First-principles data

Calculations on beta-titanium(III) chloride with LDA yield a largest atomic spin magnetic moment of 0.016 Bohr magnetons.
With r²SCAN, we obtain for Y₁₅TiN₁₆ in Fmm2, #42 a lattice constant a of 9.695 angstrom, a unit-cell parameter b of 13.76 angstrom and a c-axis lattice parameter of 13.77 angstrom.